DFT results

We ran CCSD(T)//ωB97X-D3(BJ) on the gas-phase dissociative electron attachment e⁻ + AsH2Br → AsH2 + Br⁻ (remark: not checked against measurements) and found that its thermochemical threshold energy at 0 K is -0.73 eV.